{"compound": "HSi3", "system": "atomically thin sheet", "method": "PBE0@PBE", "theoretical E_g^dir [eV]": 2.783}
{"compound": "Bi2Te3", "system": "sheet", "method": "DFT (LDA)", "theoretical E_g^dir [eV]": 1.237}
{"compound": "ordered In0.5Ga0.5S", "system": "atomically thin sheet", "method": "DFT-HSE06", "theoretical E_g^dir [eV]": 3.072}